Computed values

[r2SCAN with half a core hole] amorphous indium-gallium oxide (1:2 In:Ga), hydroxyl's O at interstitial H (charge +1) (remark: such values missed their lab check; a learned potential made the glass; some sites aren't minima in HSE06; some sites include a lasting rearrangement of the glass): first-moment (centroid) shift ΔE of the O K-edge absorption versus the same atom in the defect-free host, mean for the 10 sites coordinated to 1 In and 1 Ga = 1.43 eV, first-moment (centroid) shift ΔE of the O K-edge absorption versus the same atom in the defect-free host, mean for the 4 sites coordinated to 1 In and 2 Ga = 1.28 eV
[LAK with a full core hole on r2SCAN geometries] amorphous 1:4:1 indium-gallium-zinc oxide, O atom (of those within 4 Å) whose 1s level changes most at an O vacancy (charge +2) (remark: such values missed their lab check; a learned potential made the glass; most sites include a lasting rearrangement of the glass): first-moment (centroid) shift ΔE of the O K-edge absorption versus the same atom in the defect-free host, mean for the 3 sites coordinated to 1 Ga and 2 Zn = 0.08 eV, first-moment (centroid) shift ΔE of the O K-edge absorption versus the same atom in the defect-free host, mean for the 3 sites coordinated to 2 In and 2 Ga = -0.21 eV, first-moment (centroid) shift ΔE of the O K-edge absorption versus the same atom in the defect-free host, mean for the 5 sites coordinated to 1 In and 2 Ga = 0.19 eV, mean O K-edge center-of-mass shift with respect to the defect-free structure at the same site, 3 sites bonded to 1 In, 1 Ga and 1 Zn = -0.36 eV
[LAK with a full core hole on r2SCAN geometries] amorphous In-Ga oxide (In:Ga = 3:1), O atom (of those within 4 Å) whose 1s level changes most at an O vacancy (charge 0) (remark: such values missed their lab check; a learned potential made the glass; some sites may ionize in a larger cell; some sites aren't minima in HSE06; some sites include a lasting rearrangement of the glass): first-moment (centroid) shift ΔE of the O K-edge absorption versus the same atom in the defect-free host, mean for the 3 sites coordinated to 3 In and 1 Ga = -0.04 eV, centroid shift of the O K-edge X-ray absorption, same atom with versus without the defect, mean over 5 sites bonded to 4 In = -0.12 eV, first-moment (centroid) shift ΔE of the O K-edge absorption versus the same atom in the defect-free host, mean for the 3 sites coordinated to 1 In and 2 Ga = 0.02 eV
[LAK with a full core hole on r2SCAN geometries] amorphous InGaZnO4 (a-InGaZnO4), hydroxyl's O at interstitial H (charge +1) (remark: such values missed their lab check; a learned potential made the glass; some sites aren't minima in HSE06; some sites include a lasting rearrangement of the glass): average shift in the center of gravity of the O K-edge absorption spectrum relative to the same atom without the defect (66 sites) = 0.90 eV, minimum signed shift among 66 sites of the O K-edge NEXAFS centroid from that of the same atom in the defect-free cell = 0.37 eV, ΔE_centroid (O K-edge XAS, same atom with defect minus without, max over 66 sites) = 1.49 eV, variability (1 SD) of the shift in the intensity-weighted mean energy of the O K-edge absorption across 66 sites = 0.20 eV